Computed values

Calculations on InGa2As3 (Imm2) (+4.5% uniaxial strain along [001]) with GFN1-xTB (tight binding) yield an elastic strain energy of 8.037 meV per atom and a σ<sub>uniaxial</sub> (tensile > 0) of 2.463 GPa.